Simulation summary

Y3PdAg2 intermetallic (P4/mmm, no. 123); DFT (PBEsol); E_form: -0.53 eV per atom
GaB2As3 (Imm2, no. 44); PET-MAD-S 1.6 (machine-learned potential); E_form: -0.11 eV per atom
CdInSbTe (R3m); SG4; E_form: -0.16 eV per atom
magnesium cadmium zinc telluride MgCd2ZnTe4 (P-42m, no. 111); DFT (LDA); E_form: -0.48 eV per atom
MnPt2Co intermetallic (I4/mmm, no. 139); DFT (r2SCAN) (remark: not the ground state; doubtful: it includes the strain energy of another functional's geometry); E_form: -0.38 eV per atom
calcium magnesium sulfide Ca3MgS4 (Cmmm, no. 65); MACE-MPA-0 (machine-learned potential); E_form: -1.95 eV per atom
bismuth thallium fluoride BiTlF6 (R-3, no. 148); DFT (r2SCAN); E_form: -2.25 eV per atom
Ni2FeCo intermetallic (I-4m2, no. 119); DFT (r2SCAN); E_form: -0.06 eV per atom
Cs2PoI6 (Fm-3m, no. 225); DFT (r2SCAN); E_form: -1.18 eV per atom
Hg4SeS3 (Cmmm, no. 65); DFT (PBEsol); E_form: -0.06 eV per atom
Hg2Zn2S3Te (P4mm); PET-OMat-S (machine-learned potential); E_form: -0.18 eV per atom
Mn3GeTe4 (I-42m, no. 121); DFT (PBEsol) (remark: not the ground state); E_form: 0.15 eV per atom
hafnium magnesium titanium arsenide HfMgTi2As2 (I4mm, no. 107); DFT (r2SCAN); E_form: -0.74 eV per atom
C16H11ISe (P1, no. 1); rVV10; E_form: -0.03 eV per atom
GeSnS2Te2 (P-3m1, no. 164); rev-vdW-DF2; E_form: -0.11 eV per atom
chalcopyrite MgGeAs2; DFT (r2SCAN); E_form: -0.37 eV per atom
rubidium potassium iodide RbK3I4 (Cmmm, no. 65); DFT (PBEsol); E_form: -1.62 eV per atom
CuGeNS (R3m, no. 160); DFT (PBEsol) (remark: doubtful: two programs disagree under PBEsol); E_form: 0.64 eV per atom
Ru2CuAl6 intermetallic (C2/c, no. 15); hybrid DFT (HSE06) (remark: doubtful: it includes the strain energy of another functional's geometry); E_form: -0.33 eV per atom
CaLaLiIn (P-43m); hybrid DFT (HSE06) (remark: doubtful: it includes the strain energy of another functional's geometry); E_form: -0.35 eV per atom
Ca2NiCu3Ga4 intermetallic (P-4m2, no. 115); hybrid DFT (HSE06) (remark: doubtful: it includes the strain energy of another functional's geometry); E_form: -0.32 eV per atom
Cu2In3Si2 (C2/m); optB88-vdW (remark: doubtful: it includes the strain energy of another functional's geometry); E_form: 0.30 eV per atom
TiPt2Al5 intermetallic (P2/m, no. 10); r2SCAN+rVV10; E_form: -0.56 eV per atom
VW3O8 (Pmmm); DFT (PBEsol); E_form: -2.10 eV per atom
scandium indium silver selenide Sc2InAgSe4 (P2/m, no. 10); DFT (PBEsol); E_form: -1.08 eV per atom
Ge4Si3 (R3m, no. 160); SevenNet-0 (machine-learned potential); E_form: -0.01 eV per atom
Mo3VTe8 (Imm2); r2SCAN+rVV10; E_form: -0.30 eV per atom
AlB3N3As (Pm, no. 6); r2SCAN+rVV10; E_form: -0.67 eV per atom
HfTiP (P-62m); DFT (r2SCAN); E_form: -1.18 eV per atom
titanium iridium silicide TiIrSi (P-62m, no. 189); DFT (r2SCAN); E_form: -1.05 eV per atom
ScGeSbTe4 (R3m, no. 160); rev-vdW-DF2; E_form: -0.50 eV per atom
NaBe4As3 (P4/mmm); DFT (r2SCAN); E_form: -0.30 eV per atom